RPBE//r²SCAN+rVV10 gives the etch step (*O)3Si(OH) + H2O(g) + H2O(g) → (*O)2Si(OH)2 + *OH + H2O(g) (H2O breaking the Si-O back bond, with a second H2O as the proton's relay) on amorphous SiO2 (4.1 OH/nm²) (at a site where one Si atom starts bonded to O at 1.59, O at 1.61, O at 1.64, O at 1.65 Å, 1.45 nm² cell) (remark: r2SCAN+rVV10 missed its lab check on barriers; a higher saddle may lie on the way; one patch of a glass that a learned potential made; one site of one small amorphous model; the surface is metastable, as it has a lower form) an activation energy from the adsorbed state of 1.77 eV, a TS energy relative to separated reactants of 0.98 eV and a backward barrier from the adsorbed product state of 2.07 eV.

r²SCAN gives an O atom (bonded to 2 Ga and 1 Zn; 3.95 Å from the defect) at an O vacancy (charge 0; the missing O was bonded to 2 In and 1 Zn; nearest metals In at 2.1 Å, In at 2.2 Å, Zn at 2.5 Å, Zn at 2.8 Å and Zn at 3.6 Å) in InGaZnO4 in a low-density amorphous state at 4.75 g/cm³ (remark: not checked against measurements; a learned potential made the glass; with the core hole its sign may differ) an initial-state O 1s core-level binding energy shift relative to the O average in the defect-free film of 0.30 eV and an initial-state oxygen 1s core-electron binding energy minus that of the same atom without the defect of -0.23 eV.

r²SCAN+rVV10//rev-vdW-DF2 predicts that Ru(0001) with adsorbed CH3C(O)CHCHCHCH (remark: the same calculation in rev-vdW-DF2 missed its lab check) has a formation energy taking CH4(g), H2O(g) and H2(g) as reference states of 4.66 eV.